DFT results

Within r²SCAN, aluminium nitride (AlN) [No. 225] is found to have an energy difference ΔE with respect to the wurtzite phase of 165.7 meV atom⁻¹.